crystal & space group & system & method & formation enthalpy [eV per atom] & lab value \\
\hline
tetragonal Nd$_{4}$Pt$_{3}$Ga$_{16}$ & #123 & - & DFT-r2SCAN & -0.69 & - \\
Sr3CuAu2 & Pnma & - & r2SCAN+rVV10 & -0.54 & - \\
orthorhombic TiVC & #62 & - & DFT-r2SCAN & -0.62 & - \\
tetragonal Ru$_{2}$WSi & #139 & - & DFT-r2SCAN & -0.07 & - \\
tetragonal TiTc$_{2}$ & #139 & - & DFT-r2SCAN & -0.40 & - \\
Li2LaCu9 & R-3m & - & DFT-r2SCAN & -0.09 & - \\
trigonal K$_{2}$Ga$_{4}$O$_{7}$ & #162 & - & DFT-r2SCAN & -2.07 & - \\
tetragonal SrPt$_{2}$O$_{4}$ & #88 & - & DFT-r2SCAN & -1.41 & - \\
orthorhombic Mg$_{2}$GaSbN$_{4}$ & #31 & - & DFT-r2SCAN & -0.56 & - \\
chalcopyrite ZnSnAs$_{2}$ & - & - & r2SCAN+rVV10 & -0.25 & formation enthalpy = -58.6 kJ/mol, or -0.152 eV/atom \\
Hf4ZnN2 & Cmcm & - & r2SCAN+rVV10 & -1.29 & - \\
monoclinic YAsO$_{3}$ & #11 & - & DFT-r2SCAN & -2.57 & - \\
monoclinic Bi$_{2}$In$_{3}$GaS$_{9}$ & #11 & no spin & r2SCAN+rVV10 & -0.68 & - \\
tetragonal LuZn$_{15}$Ge$_{16}$P$_{32}$ & #82 & - & DFT-r2SCAN & -0.28 & - \\
K2Cr4O13 & Pc & - & r2SCAN+U & -1.75 & - \\
chalcopyrite LiInSe$_{2}$ & - & - & r2SCAN+rVV10 & -1.03 & - \\
orthorhombic BiO(NO$_{3}$) & #39 & - & r2SCAN+rVV10 & -0.77 & - \\
monoclinic CoNiSb$_{6}$ & #12 & - & r2SCAN+rVV10 & -0.13 & - \\
monoclinic ordered Ta$_{0.25}$Nb$_{0.75}$VO$_{5}$ & #6 & - & r2SCAN+rVV10 & -2.75 & - \\
Ca$_{3}$Ga$_{2}$Si$_{3}$O$_{12}$ garnet & - & - & DFT-HSE06 & -2.84 & - \\
orthorhombic Nb$_{2}$Pt$_{3}$ & #71 & - & DFT-r2SCAN & -0.72 & - \\
tetragonal KN$_{3}$ & #140 & - & r2SCAN+rVV10 & -0.25 & formation enthalpy = -0.33 kcal/mol \\
orthorhombic LaNi$_{4}$Cu & #65 & - & DFT-PBEsol & -0.25 & LaNi4Cu (P6/mmm): formation enthalpy = -143.1 kJ/mol (298 K) \\
tetragonal NbSiO$_{4}$ & #88 & - & DFT-r2SCAN & -2.79 & - \\
hexagonal Sc$_{2}$Ni$_{3}$Ru & #194 & - & DFT-r2SCAN & -0.46 & - \\
hexagonal Y$_{2}$Ni$_{12}$Si$_{7}$ & #174 & - & DFT-r2SCAN & -0.67 & - \\
cubic Zr$_{4}$Sb$_{3}$ & #220 & - & r2SCAN+rVV10 & -0.81 & - \\
tetragonal In$_{2}$AsTe & #123 & - & r2SCAN+rVV10 & -0.24 & - \\
orthorhombic CaNi$_{2}$Sn & #51 & - & DFT-r2SCAN & -0.33 & - \\
rhombohedral Ba$_{3}$Sn$_{2}$ & #148 & - & DFT-r2SCAN & -0.73 & - \\
orthorhombic ZrSnTe$_{4}$ & #36 & - & HSE06+D3 & -0.66 & - \\
Cd2SeS & P3m1 & - & r2SCAN+rVV10 & -0.75 & - \\